- wurtzite ZnO (P6_3mc), point defect Li_i: HSE06 transition level below conduction band (+1/0) 0.03 eV [lab value: ZnO (P63mc): defect level below the conduction band 0.05 eV (for Li, donor, interstitial)]
- CdHg2Se2S (1 0 0) (Cmc2_1), top layer HgSe, then CdS: r2SCAN+rVV10 surface energy 0.3 J/m²
- tetragonal Mo3Gd2O12 (1 0 1), top layer O, then O and O: r2SCAN surface energy 0.5 J/m²
- ZnZr2 (0 0 1) (I4/mmm), top layer Zr, then Zn: r2SCAN work function 4.0 eV
- inverse spinel Mg2SnO4 (Imma), Li on Mg's site, site 4e at 0 0.25 0.64: r2SCAN with HSE06 band edges (remark: further charges may be stable) zero phonon line (electron capture at charge 0) 2.84 eV, relaxation energy (electron capture at charge 0) 1.25 eV, mean phonon energy (electron capture at charge 0) 59 meV, lower bound on the Huang Rhys factor (electron capture at charge 0) 21.1, classical barrier to nonradiative capture (electron capture at charge 0) 0.50 eV, emission peak if radiative (electron capture at charge 0) 1.58 eV
- zircon (ZrSiO4), P_Si–F_O: HSE06 (remark: shallow levels aren't counted) highest stable charge 2 e
- BeLiP (P4/nmm), point defect V_Be, in the growth that favours it most: r2SCAN with HSE06 band edges formation energy with Fermi level at valence band top (charge +2) 2.26 eV, formation energy with Fermi level at valence band top (charge 0) 1.88 eV, formation energy with Fermi level at valence band top (charge -2) 2.39 eV
- Pb2(SO4)F2 (C2/c), O on F's site: r2SCAN with HSE06 band edges unpaired electrons (charge +1) 0.00, unpaired electrons (charge 0) 1, unpaired electrons (charge -1) 0.00
- Ga5As3S3 (Pmm2), point defect O_As, site 1c at 0.5 0 0.26: r2SCAN with HSE06 band edges zero phonon line (electron capture at charge 0) 0.93 eV, relaxation energy (electron capture at charge 0) 0.70 eV, mean phonon energy (electron capture at charge 0) 14 meV, lower bound on the Huang Rhys factor (electron capture at charge 0) 50.6, classical barrier to nonradiative capture (electron capture at charge 0) 0.02 eV
- Li4CaB2O6 (Pnnm), point defect Be_B: r2SCAN with HSE06 band edges transition level above valence band (+1/0) 0.54 eV, transition level below conduction band (+1/0) 6.14 eV, transition level above valence band (0/-1) 1.50 eV, transition level below conduction band (0/-1) 5.18 eV
- CdBeSi2P4 (1 0 0) (I-4), top layer 2 P, then BeCdSi2: r2SCAN outer atoms move out from slab middle (P) -0.12 Å
- Mn2Nb Laves phase (10-11), top layer half a plane of Mn, then 2 Mn: r2SCAN tensile surface stress averaged over directions 0.8 N/m